{"compound": "Cu2O(100) with a bridging OH density of 5.6 nm⁻², as a model of the native oxide on Cu", "system": "reaction O-H* + MoCp2H2 → O-MoH(C5H5)2* + H2 (MoCp2H2 = bis(cyclopentadienyl)dihydridomolybdenum), 1.43 nm² surface unit cell", "method": "r²SCAN+rVV10", "remark": "this method missed its lab check on barriers; a higher saddle may lie on the way; an unconfirmed saddle", "activation barrier (from the adsorbed state) [eV]": 2.15, "transition-state energy (relative to the separated reactants) [eV]": 1.08}
{"compound": "monoclinic P21/c ZrO2 with 6.25% cation-site Y doping and 1.56% of O sites vacant for charge compensation", "system": "lattice-matched to the polar phase's (001) plane under +1% biaxial strain, own minimum-energy orientation, cation disorder from a single Zr30Y2O63 SQS", "method": "r²SCAN", "remark": "not checked against measurements", "mean static permittivity (at fixed strain)": 20.5, "static permittivity normal to the film (at fixed strain, with its long axis along the film's normal and its twofold axis in the film's plane)": 17.3, "mean optical permittivity": 4.78, "lowest principal static permittivity (at fixed strain)": 17.1, "middle principal static permittivity (at fixed strain)": 21.9, "highest principal static permittivity (at fixed strain)": 22.5}
{"compound": "the gas-phase dissociative ionization e⁻ + Ru(PF3)2 → Ru(PF3) + PF3⁺ + 2 e⁻", "method": "r²SCAN-D4//ωB97X-D3(BJ)", "remark": "not checked against measurements; a ground state's spin is unsure", "thermochemical threshold energy at 0 K [eV]": 12.90}
{"compound": "gaseous AlMe(dmae)", "system": "name: (2-dimethylaminoethoxo)(methyl)aluminium", "method": "ωB97M-V//ωB97X-D3(BJ)", "Al 3p share of the extra electron's orbital in the relaxed anion [%]": 41, "Al 3s share of the extra electron's orbital in the relaxed anion [%]": 33, "C 2p share of the extra electron's orbital in the relaxed anion [%]": 9, "share of the extra electron's orbital in the relaxed anion that lies outside the free atoms' occupied shells [%]": 7, "root-mean-square radius of the extra electron's orbital in the relaxed anion [Å]": 2.3}
{"compound": "a single Ru adatom on W(110), with half a layer of O in threefold hollows (2×1)", "system": "including any reaction with the surface", "method": "r²SCAN+rVV10", "remark": "this method missed its lab check; it reacts with the surface, and a lower structure may well be missing", "binding energy against the free atom (positive if bound) [eV]": 4.97}
{"compound": "H3PO4-mediated Ge–O cleavage of Ge(OH)3-OSi(OH)3 in water (cluster model for the oxide of SiGe)", "system": "3 extra explicit H2O, [etchant] = 1 M, associative pathway", "method": "ωB97M-V/C-PCM//B3LYP-D4", "remark": "this method missed its lab check", "Gibbs energy barrier at 25 °C (largest rise from the reactants or any minimum reached first) [kJ/mol]": 38.3, "log10 of the Eyring rate per bond in s⁻¹ (25 °C, 1 mol/L of etchant)": 6.1}
{"compound": "gas-phase dissociation 2-C4F8 → CF3CFCF + CF3", "system": "parent molecule: (E)-octafluoro-2-butene", "method": "r²SCAN-D4//ωB97X-D3(BJ)", "remark": "not checked against measurements", "bond dissociation energy at 0 K [eV]": 4.08}
{"compound": "bare Pt(111)", "system": "HfCl4 adsorbed on a full inhibitor layer of aniline (bound by aniline → aniline*; 1.8 per nm²), less one molecule per cell,, 1.67 nm² cell, gas at 10 Pa", "method": "transition-state theory on rev-vdW-DF2//r²SCAN+rVV10", "remark": "not checked against measurements; with estimated vibrations", "log10 of the equilibrium fractional coverage by the intact molecule, ignoring reactions (250 °C)": 0.0}
{"compound": "hydrogen-passivated Si(111) surface with one H per outermost Si atom", "system": "Mo atom (in Cl2HMoO2; bonded to 2 O, H and 2 Cl, and to Si of the surface) of reacted MoO2Cl2 (split into Cl2MoO (on H and Si) and O (on Si)), θ = 0.87 nm⁻²", "method": "r²SCAN ΔSCF on r²SCAN+rVV10 geometries", "remark": "not checked against measurements; other products may be lower; less sure for a transition metal in a compound", "initial-state part of the Mo 3d5/2 shift (relative to Mo bonded to 2 O and 2 Cl in gaseous MoO2Cl2) [eV]": -2.38}
{"compound": "the Si adatom on Si-terminated ThSi2-type LaSi2(101)", "system": "ideal cut", "method": "RPBE", "remark": "not checked against measurements; its lowest form is Si vacancy plus 2 × Si adatom; another, rearranged cut of this plane is lower; this ideal face wouldn't be stable in equilibrium", "effective formation energy (against the bulk, stoichiometric crystal at 300 °C) [eV]": -1.09}
{"compound": "penetration of atomic oxygen into the silicon-terminated (111) surface of CoSi2", "system": "from the most stable adsorbed state of O to its most stable absorbed state at depth ≤ 2.58 Å, at 2.0 atoms/nm²", "method": "RPBE on rescaled rev-vdW-DF2 geometries", "remark": "not checked against measurements; the thin clean slab is slightly more stable with its upper planes slid", "overall barrier (without zero-point energy) [eV]": 2.21}
{"compound": "amorphous indium gallium zinc oxide with an atomic ratio of In:Ga:Zn = 4:2:3", "system": "O atom (bonded to 2 In, 1 Ga and 1 Zn; 3.36 Å from the defect) at interstitial H (charge +1; as a hydroxyl; nearest metals Zn at 2.5 Å, Zn at 2.7 Å, Zn at 2.8 Å, In at 2.9 Å and Ga at 3.6 Å)", "method": "r²SCAN", "remark": "not checked against measurements; a learned potential made the glass; without the cell's charged background, about 0.2 eV higher per unit of positive charge; with the core hole its sign may differ", "initial-state O 1s binding-energy shift (relative to its element's mean in the defect-free film) [eV]": 0.06, "initial-state O 1s binding-energy shift (relative to the same atom without the defect) [eV]": 0.07}